MS-PBEl predicts that a neutral Sc-on-Pt antisite defect (site 3 of 3) in tetragonal AlPt4Sc2Si3 (#115) (40-atom supercell, referenced to the pure elements) (remark: doubtful: it includes the strain energy of another functional's geometry) has a defect formation energy of 3.90 eV.
HSE06 gives a neutral Pd-on-Hf antisite (14-fold site) in Hf2Pd (Fd-3m) (24-atom cell, Hf-rich) (remark: doubtful: it includes the strain energy of another functional's geometry) a defect formation energy of 1.19 eV.
r2SCAN+rVV10 gives a neutral vacant B site in tetragonal Co9B2Ge4 (#121) (30-atom supercell, referenced to the pure elements) (remark: doubtful: it includes the strain energy of another functional's geometry) a defect formation energy of 2.07 eV.
HSE06 predicts that a neutral La vacancy in La2AgBi (P4/mmm) (32-atom cell, from the pure elements) (remark: doubtful: it includes the strain energy of another functional's geometry) has a defect formation energy of 1.53 eV.
r2SCAN gives a neutral vacant Ni site (9-fold site) in monoclinic Ga2Ni4Y2Sr (#12) (27-atom supercell, referenced to the pure elements) a defect formation energy of 1.36 eV.
PBEsol gives a neutral Ta-on-Pb antisite in Pb2AlTaO6 (R-3) (40-atom cell, from the pure elements) a defect formation energy of 2.93 eV.
PET-OMAD-S (machine-learned potential) gives a neutral Mg self-interstitial in cubic Cu6MgO8 (#225) (30-atom supercell, referenced to the pure elements) a defect formation energy of -1.17 eV.
r2SCAN gives a neutral vacant Ta site (site 2 of 3) in trigonal MoTa3C2 (#156) (24-atom supercell, referenced to the pure elements) a defect formation energy of 4.87 eV.
PBEsol gives a neutral S-on-Se antisite defect in monoclinic Ge3SSeTe (#8) (24-atom supercell, referenced to the pure elements) a defect formation energy of -0.03 eV.
PET-OMat-S (machine-learned potential) predicts that a neutral vacant As site (next to 1 Al and 3 In) in triclinic ordered In0.75Al0.25P0.625As0.375 (#1) (32-atom supercell, referenced to the pure elements) has a defect formation energy of 2.41 eV.
PBEsol gives a neutral vacant N site in orthorhombic ZrHf2N (#52) (32-atom supercell, referenced to the pure elements) a defect formation energy of 4.14 eV.
rVV10 gives a neutral vacant S site (site 3 of 5) in trigonal ordered GaSe0.375S0.625 (#156) (48-atom supercell, referenced to the pure elements) a defect formation energy of 3.08 eV.